PBEsol run on Ge2HfO8Zr in I-4, neutral hafnium-on-germanium antisite defect (site 2 of 2), 24-atom simulation cell finished: calculated widest gap in the density of states around E_F = 4.166 eV, calculated energy gap between occupied and unoccupied states = 4.166 eV
PBEsol run on Al2In2KNa3 in P-4m2, lead atom occupying an indium lattice site (site 2 of 2), 1 of 8 replaced finished: average DOS within approximately ±0.4 eV of the Fermi level = 0.246 states/eV per atom
LDA run on AlInSb2 in P-4m2 finished: cell volume per atom = 31 Å3/atom
PBE run on As4Ba4MgZn in I222, cesium atom occupying a barium lattice site, doped with 25% cesium finished: unit cell dimension a = 6.652 angstrom, lattice parameter b = 7.150 angstrom, unit-cell edge length c = 13.98 angstrom, mean distance between the dopant and its 8 nearest neighbours = 3.583 angstrom, relative change in volume per atom = 3.661 %
r2SCAN run on MoW(001) slab in Imma, 4.4 Å thin film finished: surface formation energy = 3.1 J/m^2
LDA run on AlGa2InN6Sc2 in C2 finished: In–neighbour distance averaged over the 6 closest atoms = 2.230 angstrom, Ga–neighbour distance averaged over the 6 closest atoms = 2.150 angstrom
PBE run on α-quartz O2Si(0001) slab in P3_221, 9.2 Å thin film finished: calculated electronic band gap = 3.6 eV [experimental value: bulk O2Si (hexagonal, P3121): band gap = 8.9 eV (direct)]
PBEsol run on Fe2PSi(010) slab in Pmc2_1, 11.8 Å thin film (remark: doubtful) finished: work function Φ = 4.4 eV